* B3 hafnium(III) nitride: SevenNet-0 (machine-learned potential) formation enthalpy -1.52 eV/atom; vs observed: HfN (Fm-3m): formation enthalpy -369.3 kJ/mol (298 K)
* Cl6Cs2CuGa (space group Fm-3m, no. 225): SevenNet-0 (machine-learned potential) formation enthalpy -1.38 eV/atom